Calculated properties

| Compound | Symmetry | System | Method | Remark | Result |
|---|---|---|---|---|---|
| FePtPd3Ni3 | No. 115 | - | r2SCAN | - | DOS within ~0.4 eV of EF 0.922 states/eV per atom; spin polarisation near the Fermi level -65.58 %; largest single-site spin moment (m_max) 3.435 μ_B |
| Ni5In3 | No. 65 | - | LDA | doubtful: the average over energy may be far from the value at the Fermi level itself, and can even change the other way | DOS within ~0.4 eV of EF 0.592 states/eV per atom |
| Cu2ZnSnO4 | No. 25 | Mg_Cu defect (site 1 of 2), site fraction 1/8 | r2SCAN+D3(BJ) | doubtful: the cells may differ in a second way, such as a distortion that only some of them made, so their differences needn't come from the stated change | DOS within ~0.4 eV of EF 0.102 states/eV per atom |
| Mg4LaCu | No. 189 | V_La[0] defect, 54 atoms/cell | HSEsol | - | DOS within ~0.4 eV of EF 0.525 states/eV per atom |
| Mg4La5Ag | No. 123 | - | HSE03 | - | DOS within ~0.4 eV of EF 0.910 states/eV per atom |
| V3CoNi2Si3 | No. 156 | - | HSE06 | - | DOS within ~0.4 eV of EF 0.487 states/eV per atom |
| Y4AsSe3 | No. 139 | La_Y defect (next to 2 As and 4 Se), site fraction 1/16 | r2SCAN | - | DOS within ~0.4 eV of EF 0.415 states/eV per atom |
| Ca3AuSn3Ge2 | P31m | - | r2SCAN | - | DOS within ~0.4 eV of EF 0.374 states/eV per atom |
| Ta4V3Rh | No. 123 | - | mBEEF | - | DOS within ~0.4 eV of EF 1.083 states/eV per atom |
| TiV2Sn | No. 131 | Sn_Ti[0] defect, 32 atoms/cell | r2SCAN | - | DOS within ~0.4 eV of EF 1.120 states/eV per atom |
| BaIr4Si4 | I4/m | Sb substituting for Si, 1 in 12 | PBEsol | - | DOS within ~0.4 eV of EF 0.302 states/eV per atom |
| SrMg6Sn2 | No. 123 | V_Mg[0] defect (site 3 of 3), 36 atoms/cell | r2SCAN+SOC | - | DOS within ~0.4 eV of EF 0.315 states/eV per atom |
| 2H-TaS2 | No. 194 | Sn_S defect, doped with 2.78% tin | rVV10 | doubtful: the cells may differ in a second way, such as a distortion that only some of them made, so their differences needn't come from the stated change | DOS within ~0.4 eV of EF 0.551 states/eV per atom |
| Ba2CaPt7B2 | No. 12 | - | PBEsol | - | DOS within ~0.4 eV of EF 0.237 states/eV per atom |
| Ge7Si4C | No. 8 | V_Ge[0] defect (site 2 of 7), 36 atoms/cell | GFN1-xTB (tight binding) | - | DOS within ~0.4 eV of EF 0.236 states/eV per atom |
| NbRu2Al | No. 225 | Mo_Nb defect, site fraction 1/8 | OFR2 | - | DOS within ~0.4 eV of EF 0.241 states/eV per atom |